Simulation summary

HSE06-D3(BJ)//r²SCAN+rVV10 with a ωB97M-V cluster correction run on hydrogen-covered Si(001) with a (2×1) reconstruction, reaction GeCl2(g) + H* → GeHCl2* (insertion in a surface bond) at a surface Si atom, periodic cell with a 2.36 nm² cross section (remark: not checked against measurements) finished: forward barrier from the adsorbed state = 1.31 eV, ΔE_TS (vs. separated reactants) = 0.71 eV, backward energy barrier = 1.66 eV, largest energy rise from any state to any later state along the reaction coordinate = 1.31 eV
r²SCAN+rVV10 run on amorphous SiO2 with 4.1 Si-CH3 per nm², reaction Mo(CO)6 → MoC6O6(CH3)* (in which the surface's Si-C bond parts, with what it took from the surface in brackets), 1.45 nm² cell (remark: this method missed its lab check on barriers; may include the release of crowding strain; one patch of a glass that a learned potential made; the slab may have a lower form) finished: activation energy E_a referenced to the adsorbed state = 3.52 eV, saddle-point energy relative to the isolated reactants = 2.97 eV